Calculations on an interstitial H atom adjacent to an interstitial H atom in monoclinic HfO<sub>2</sub> (P2<sub>1</sub>/c, No. 14) (spin state with total moment 1 μB for defect charge -1 and 0 μB for defect charge -2, metastable form of the defect at charge -2) with DD-r2SCAN (remark: one charge is never the lowest (negative U); the pair isn't bound at some charges) yield a mass-weighted displacement ΔQ between charge states -1 and -2 of 4.70 amu^½ Å and a peak atomic displacement for the -1/-2 charge-state pair of 0.93 angstrom. Calculations on Si-site Sb in alpha-quartz SiO<sub>2</sub> (total spin moment of 0 μB in the +1 charge state and 1 μB in the 0 charge state) with DD-r2SCAN yield a mass-weighted displacement ΔQ between charge states +1 and 0 of 6.11 amu^½ Å and a peak atomic displacement for the +1/0 charge-state pair of 0.74 angstrom. Calculations on V_O near the interface of SiO<sub>2</sub> on Si<sub>0.5</sub>Ge<sub>0.5</sub>(001), Si<sub>0.5</sub>Ge<sub>0.5</sub> lattice-matched in plane to Si (a-SiO<sub>2</sub> side, 0.7 Å from interface 2, site with 2 Si nearest neighbors) with HSE06 hybrid DFT (remark: one site in one model; one charge is only metastable; includes a wider rearrangement of the stack; the carrier is trapped on other atoms nearby; not converged with the cell's size; this method missed its lab check; includes rebonding) yield a mass-weighted displacement ΔQ between charge states 0 and -2 of 21.8 amu^½ Å. With r2SCAN meta-GGA, we obtain for a vacancy of Zn next to interstitial H in InGaZnO4 (P2/m) (with its cations ordered, net spin 1 μB at charge 0 and 0 μB at charge -1) (remark: one charge is never the lowest (negative U)) a mass-weighted displacement ΔQ between charge states 0 and -1 of 0.95 amu^½ Å and a peak atomic displacement for the 0/-1 charge-state pair of 0.07 angstrom. With HISS, we obtain for In-site Al in bixbyite In<sub>2</sub>O<sub>3</sub> (In site with O coordination number 6 and average bond distance 2.18 Å, supercell moment 1 μB for charge +1, 0 μB for charge 0, metastable atomic arrangement for charge +1) a mass-weighted displacement ΔQ between charge states +1 and 0 of 3.24 amu^½ Å and a peak atomic displacement for the +1/0 charge-state pair of 0.25 angstrom. With r2SCAN meta-GGA, we obtain for an interstitial Co atom in Si (total spin moment of 2 μB in the +1 charge state and 1 μB in the 0 charge state) (remark: the spin is unsure) a mass-weighted displacement ΔQ between charge states +1 and 0 of 0.59 amu^½ Å and a peak atomic displacement for the +1/0 charge-state pair of 0.03 angstrom. With HSE06 hybrid DFT, we obtain for an interstitial H atom adjacent to an interstitial N atom in 4H-SiC (total spin moment of 1 μB in the +1 charge state and 0 μB in the 0 charge state) a mass-weighted displacement ΔQ between charge states +1 and 0 of 0.70 amu^½ Å and a peak atomic displacement for the +1/0 charge-state pair of 0.06 angstrom. With DD-r2SCAN, we obtain for O-site Br in sapphire (Al<sub>2</sub>O<sub>3</sub>) (spin state with total moment 1 μB for defect charge +4 and 2 μB for defect charge +3, metastable form of the defect at charge +3) (remark: it has rearranged away from the named sites; one charge is never the lowest (negative U); the spin is unsure; an unsure charge correction) a mass-weighted displacement ΔQ between charge states +4 and +3 of 4.40 amu^½ Å and a peak atomic displacement for the +4/+3 charge-state pair of 0.46 angstrom. With r2SCAN meta-GGA, we obtain for Zr-site Hg in baddeleyite (ZrO<sub>2</sub>) (spin state with total moment 1 μB for defect charge +1 and 0 μB for defect charge 0, metastable form of the defect at charge +1) a mass-weighted displacement ΔQ between charge states +1 and 0 of 2.59 amu^½ Å and a peak atomic displacement for the +1/0 charge-state pair of 0.17 angstrom. Calculations on Si-site Re in zinc-blende Si<sub>0.5</sub>Ge<sub>0.5</sub> (ordered-alloy cell, N↑ − N↓ equivalent to 1 μB with defect charge 0 and 0 μB with defect charge -1) with r2SCAN meta-GGA yield a mass-weighted displacement ΔQ between charge states 0 and -1 of 0.72 amu^½ Å and a peak atomic displacement for the 0/-1 charge-state pair of 0.03 angstrom. With HSE06+D3(BJ), we obtain for interstitial H near the interface of amorphous HfO2 on monolayer WSe2 (0.3 Å into the monolayer WSe2 from interface 1, bonded to 1 O at charge +1, bonded to 1 Hf at charge -1) (remark: one site in one model; its depth differs with its charge; this method missed its lab check; includes rebonding) a mass-weighted displacement ΔQ between charge states +1 and -1 of 7.3 amu^½ Å. Calculations on interstitial H near the interfaces of Hf<sub>0.5</sub>Zr<sub>0.5</sub>O<sub>2</sub> on an interfacial SiO<sub>2</sub> layer on Si(001) (1.5 Å into the amorphous Hf0.5Zr0.5O2 from interface 3, the second interface of SiO2 with Hf0.5Zr0.5O2, bonded to 1 O at charge +1, bonded to 1 Hf at charge -1) with HSE06 hybrid DFT (remark: one site in one model; one charge is only metastable; this method missed its lab check; includes rebonding) yield a mass-weighted displacement ΔQ between charge states 0 and -1 of 11.4 amu^½ Å.